Crystal  Symmetry  System  Theory  Remark  Result
Pca2₁ Hf0.25Zr0.75O2 with 3.12% Si on the cation sites  -  at zero stress, single quasirandom Zr24Hf7SiO64 supercell without domain walls, tensor axes: 1 long axis, 3 along P (P = 0 in fluorite)  r²SCAN+rVV10  not checked against measurements  e33 -1.72 C/m2; e31 -1.94 C/m2; e32 -1.79 C/m2; e15 -0.39 C/m2; e24 1.26 C/m2
α-cristobalite SiO2(101) with 4.9 single silanols per nm²  -  band of the Si-O stretch of OH bonded to Hf and Si (one mode per cell) at the reacting site before the step O-HfI3* + H2S → O-HfI2(SH)* + HI (earlier: HfI4 binds at O-H and loses I as HI), 1.6 nm² cell  DFT (PBEsol)  such values missed their lab check in r2SCAN+rVV10; less sure, as it couples to atoms that were held  wave number (harmonic) 797 cm⁻¹
m-hafnium oxide  -  Ti–Si defect pair (Ti_{Hf}–Si_{Hf}), charge -1, spin 1/2, about C1 symmetry, nucleus: Si with 4 O at 1.65 to 1.73 Å and 1 Ti at 2.83 Å, part of the defect, 2.83 Å from the atom with the most spin  HSE06 hybrid DFT  the isotropic part lacks core polarization  smallest-magnitude principal value of the ²⁹Si hyperfine tensor -5.80 MHz; ²⁹Si hyperfine parameter A2 (principal values ordered by magnitude) -6.18 MHz; ²⁹Si HF tensor principal value Aii (largest in magnitude) -7.84 MHz
monoclinic zirconia  -  H dopant on an O site, three-coordinate oxygen site, charge state -1, defect density 1 × 10^20 cm^-3, without electron-phonon scattering  HSE06 (partly with r²SCAN force constants) + T-matrix and Boltzmann transport  the same calculation in r2SCAN missed its lab check on dopants that give free carriers; the change in the bonds probably reaches beyond the atoms calculated; the host's anharmonic force constants fit less well than usual  mean rate of pure mass-difference scattering of phonons by defects at 1.5 THz 0.014 ns⁻¹; mean rate of pure mass-difference scattering of phonons by defects at 2 THz 0.043 ns⁻¹; mean rate of pure mass-difference scattering of phonons by defects at 3 THz 0.24 ns⁻¹; mean rate of pure mass-difference scattering of phonons by defects at 4 THz 3.3 ns⁻¹; mean rate of pure mass-difference scattering of phonons by defects at 6 THz 9.2 ns⁻¹; mean rate of pure mass-difference scattering of phonons by defects at 8 THz 22 ns⁻¹
a-Ga-Zn-O (cation ratio Ga:Zn = 2:1)  -  Ga atom (neighbours O at 1.84, 1.89, 1.91 and 1.94 Å; nearest metal Zn at 2.98 Å; 4.87 Å from the defect) at an O vacancy (charge +1; the missing O was bonded to 2 Ga and 1 Zn; nearest metals Ga at 1.9 Å, Zn at 2.5 Å, Zn at 2.9 Å, Ga at 3.2 Å and Ga at 3.5 Å)  HSE06 on r²SCAN geometries  not checked against measurements; a learned potential made the glass; this method's Ga and In couplings were 30 to 70% too small in two measured radicals; the isotropic part lacks core polarization; this form is never the stable one in HSE06  a_iso for ⁶⁹Ga 58.9 MHz; principal hyperfine parameter Aii(⁶⁹Ga), smallest by absolute value 56.5 MHz; intermediate-magnitude principal value of the ⁶⁹Ga hyperfine tensor 56.8 MHz; ⁶⁹Ga hyperfine principal value (largest in magnitude) 63.3 MHz
the reaction Si2H6* → SiH3SiH2* + H* on Co/Si-terminated CoSi(100) precovered with 13.7 Si per nm²  -  1.17 nm² cell  harmonic transition-state theory on RPBE//rev-vdW-DF2  -  300 °C reverse rate constant per site at unit coverages, log10(k/s⁻¹) -2.8; log10 of the reaction probability per gas-surface collision at 300 °C -9.9
antiparallel bilayer of boron phosphide sliding from Ab Ba to Ab Cb stacking  -  sites labeled bottom to top, uppercase for anions and lowercase for cations  r²SCAN+rVV10  -  fixed lattice constant (a = a_monolayer) 3.199 Å
ordered In0.5Al0.5P  P-4m2, tetragonal  Cl interstitial  r2SCAN meta-GGA  -  distance between Cl and its nearest neighbor P in the +1 charge state 2.19 Å; distance between Cl and its nearest neighbor Al in the 0 charge state 2.14 Å; distance between Cl and its nearest neighbor Al in the -1 charge state 2.33 Å